According to r²SCAN+D3(BJ)+SOC, the (100) face of Sc4Zr5 (space group No. 139) (9.5 Å thick film) has a work function of 3.17 eV.

At the WC level, the (010) surface of V3Al (space group Cmmm) (6.4 Å film) shows a work function of 4.68 eV.

According to r2SCAN, the (10-10) face of Ca2RhAl3 (space group No. 194) (9.6 Å thick film) has a work function of 2.92 eV.

According to HISS, the (101) surface of Pt2AgGa2 (space group P4/mbm) (10.5 Å film) has a work function of 4.58 eV.

According to HSE06, the (110) face of Zr4AuAg (space group No. 123) (6.9 Å thick film) has a work function of 3.74 eV.

At the HLE17 level, the (010) face of WSi2C3 (space group No. 44) (19.1 Å thick film) shows a work function of 6.36 eV.

At the PBEsol level, the (10-10) face of Ni5Si (space group No. 189) (14.7 Å thick film) shows a work function of 4.74 eV.

According to PBEsol, the (10-10) surface of NbCrP (space group P-62m) (11.0 Å film) has a work function of 4.07 eV.

At the r2SCAN level, the (100) surface of NiAuSn2 (space group Pmmn) (5.8 Å film) shows a work function of 4.41 eV.

At the r2SCAN level, the (11-20) surface of CoPd (space group P-6m2) (5.3 Å film) shows a work function of 4.61 eV.

According to HSE06, the (110) face of Sc3ZnAl2 (space group No. 123) (4.6 Å thick film) (remark: doubtful: the cells may differ in a second way, such as a distortion that only some of them made, so their differences needn't come from the stated change) has a work function of 3.43 eV.

At the HSE06 level, the (110) face of TaNbWRu (space group No. 216) (6.7 Å thick film) shows a work function of 4.65 eV.

At the HSE06 level, the (100) face of V5Sn (space group No. 65) (8.7 Å thick film) shows a work function of 4.82 eV.

According to PBEsol, the (110) face of Ge4C (space group No. 12) (3.6 Å thick film) has a work function of 4.62 eV.

At the PBEsol level, the (110) face of half-Heusler TaIrGe (10.5 Å thick film) shows a work function of 4.56 eV.

At the mBEEF level, a two-dimensional crystal of Ti2CF2 (space group No. 164) (1 monolayer) shows a work function of 4.90 eV.